Task: estimate the r2SCAN molecular dynamics result for the recoil ejection of CuI from the surface of initially bare Cu(111), then modified (added I: 4.6 per nm²) (kick along the outward normal to the group CuI as a whole with ligands that it shared with its neighbours, which has 9 Cu-Cu and 2 I-Cu bonds to the surface and whose Cu lies 2.22 Å below the highest atom, 0.66 nm² cell at 0 K, one trajectory after a recoil of 6.109 eV).
Answer: outward normal displacement Δz of CuI at 22.85 fs 0.560 Å, outward normal displacement Δz of CuI at 46 fs 1.09 Å, outward normal displacement Δz of CuI at 65.97 fs 1.51 Å, outward normal displacement Δz of CuI at 91.13 fs 2.00 Å, outward normal displacement Δz of CuI at 124.14 fs 2.58 Å and outward normal displacement Δz of CuI at 150.96 fs 3.01 Å